First-principles data

Compound & Space group & Case & Functional & Remark & Mean distance from Si to 3 O neighbours (for the defect's Si) [Å] & Bond length C-Si (at the defect) [Å] \\
\hline
monoclinic ZrO2 & P21/c & C on O's site next to Si on Zr's site, charge -2, at a 4-fold site of O, C1 symmetry & RPBE at r2SCAN's lattice & the structure may be metastable in r2SCAN & 1.696 & 1.822 \\